r2SCAN predicts that Sn5Mn9Nb4TaZr [I-4] has a volume per atom of 17.0 Å^3/atom.
r²SCAN+rVV10 gives NaGaSn7 [P3m1] a modulus of elasticity in shear of 27 GPa and a Young's modulus of 67 GPa.
r²SCAN+rVV10 gives Ni4YPSe4 [P3] (remark: the magnetic order is undecided) a largest local moment of 0.49 μB, a magnetic polarization J of 0.07 T, an unsigned degree of spin polarisation at EF of 1 % and a lowest energy among non-FM spin configurations, referenced to FM of 0.0 meV per magnetic atom.
HSE06 gives Fe3O4F [Cmcm] a computed band gap of 3.30 eV.